First-principles data

Within rev-vdW-DF2, GeBi2Sb2Te7 (P-3m1) is found to have a volume of 32.6 Å³/atom.

Ni8Ge3Si (Pmm2) (+1.5% uniaxial strain along [010], other dimensions held) was studied in PBEsol, where its density of states within about 0.4 eV of the Fermi level equals 0.558 states/eV per atom, its energy relative to the unstrained cell equals 2.442 meV/atom and its uniaxial stress, positive in tension equals 4.543 GPa.

Within HSEsol, RbFeCl3 (P63/mmc) (+1% biaxial strain in the (0001) plane) is found to have a theoretical band gap of 2.85 eV.

corundum-type titanium sesquioxide was studied in r2SCAN (remark: doubtful), where its density of states within about 0.2 eV of the Fermi level equals 0.273 states/eV per atom.